Cu2OSe (C2) by MS2 => DOS near E_F (about ±0.4 eV) 0.392 states/eV per atom